DFT results

According to GGA-PBEsol, trigonal In<sub>2</sub>Ga in P-3m1, no. 164 has a density of 7.137 g/cm³, a mean distance to the nearest neighbour of 3.128 Å, a lattice constant a of 3.192 Å, a lattice constant c of 7.894 Å and a mean distance from the In site to its 12 nearest neighbours of 3.224 Å. At the r²SCAN level, orthorhombic HfLaNO<sub>2</sub> in Pmma, no. 51 shows a density of 8.548 g/cm³, a mean distance to the nearest neighbour of 2.152 Å, a lattice constant a of 5.942 Å, a lattice constant b of 3.978 Å, a lattice constant c of 5.974 Å and a mean distance from the Hf site to its 6 nearest neighbours of 2.085 Å. According to GGA-PBEsol, rhombohedral HZO in R-3m, no. 166 has a density of 8.638 g/cm³, a mean distance to the nearest neighbour of 2.176 Å, a lattice constant a of 3.567 Å, a lattice constant c of 17.47 Å and a mean distance from the Zr site to its 8 nearest neighbours of 2.191 Å. According to GGA-PBEsol, B20 CoSi in P213 has a density of 6.846 g/cm³, a mean distance to the nearest neighbour of 2.297 Å, a lattice constant a of 4.387 Å and a mean distance from the Si site to its 13 nearest neighbours of 2.519 Å. Measurements on it find a density of 6.5 g/cm³ (B20) and a = 4.444 Å (B20). At the GGA-PBEsol level, Pb3ZrTi2O9 in P4/mmm shows a density of 8.220 g/cm³, a mean distance to the nearest neighbour of 2.128 Å, a lattice constant a of 4.017 Å, a lattice constant c of 11.93 Å and a mean distance from the Zr site to its 6 nearest neighbours of 2.046 Å. According to GGA-PBE, AgAuCd2As2 in R3m has a density of 8.415 g/cm³, a mean distance to the nearest neighbour of 2.787 Å, a lattice constant a of 4.561 Å, a lattice constant c of 22.32 Å and a mean distance from the As site to its 4 nearest neighbours of 2.792 Å. According to GGA-PBEsol, rhombohedral Ta<sub>2</sub>LiRbO<sub>6</sub> in R3m, no. 160 has a density of 7.166 g/cm³, a mean distance to the nearest neighbour of 2.025 Å, a lattice constant a of 5.616 Å, a lattice constant c of 14.00 Å and a mean distance from the Rb site to its 12 nearest neighbours of 2.828 Å. According to GGA-PBE, cubic lutetium fluoride in Pm-3m, no. 221 has a density of 5.020 g/cm³, a mean distance to the nearest neighbour of 2.125 Å, a lattice constant a of 4.249 Å and a mean distance from the Lu site to its 6 nearest neighbours of 2.125 Å. In the lab, LuF3 (Pnma) shows a density of 8.3 g/cm³. According to PBE+D3(BJ), hexagonal HfTi<sub>2</sub>WS<sub>8</sub> in P-6m2, no. 187 has a density of 5.245 g/cm³, a mean distance to the nearest neighbour of 2.454 Å, a lattice constant a of 3.315 Å, a lattice constant c of 23.77 Å and a mean distance from the Hf site to its 6 nearest neighbours of 2.509 Å. According to GGA-PBE, Sb4Ga4P5As3 in Cm has a density of 4.674 g/cm³, a mean distance to the nearest neighbour of 2.489 Å, a lattice constant a of 16.45 Å, a lattice constant b of 8.001 Å, a lattice constant c of 6.622 Å and a β of the conventional cell of 111.0 °. At the GGA-PBEsol level, CuAu-ordered GaAlN2 in P-4m2 shows a density of 4.744 g/cm³, a mean distance to the nearest neighbour of 1.908 Å, a lattice constant a of 3.142 Å, a lattice constant c of 4.423 Å and a shortest distance from Ga to another atom of 1.948 Å. At the GGA-PBEsol level, tetragonal SnSiO<sub>4</sub> in I4<sub>1</sub>/amd, no. 141 shows a density of 5.451 g/cm³, a mean distance to the nearest neighbour of 1.713 Å, a lattice constant a of 6.495 Å, a lattice constant c of 6.088 Å and a mean distance from the Sn site to its 8 nearest neighbours of 2.181 Å. At the GGA-PBEsol level, Fe3Co2Mn in P4/mmm shows a density of 8.564 g/cm³, a mean distance to the nearest neighbour of 2.422 Å, a lattice constant a of 2.790 Å, a lattice constant c of 8.477 Å and a mean distance from the Mn site to its 14 nearest neighbours of 2.583 Å. At the GGA-PBEsol level, hexagonal ZnAu in P6<sub>3</sub>/mmc, no. 194 shows a density of 12.05 g/cm³, a mean distance to the nearest neighbour of 2.643 Å, a lattice constant a of 3.942 Å, a lattice constant c of 5.375 Å and a mean distance from the Zn site to its 6 nearest neighbours of 2.643 Å. At the GGA-PBEsol level, tetragonal MgReSbBi in I4/mmm, no. 139 shows a density of 10.13 g/cm³, a mean distance to the nearest neighbour of 2.908 Å, a lattice constant a of 4.296 Å, a lattice constant c of 19.23 Å and a mean distance from the Mg site to its 12 nearest neighbours of 3.171 Å. At the GGA-PBE level, hexagonal RuBC in P-6m2, no. 187 shows a density of 7.612 g/cm³, a mean distance to the nearest neighbour of 1.924 Å, a lattice constant a of 2.731 Å, a lattice constant c of 4.183 Å and a mean distance from the Ru site to its 18 nearest neighbours of 2.657 Å.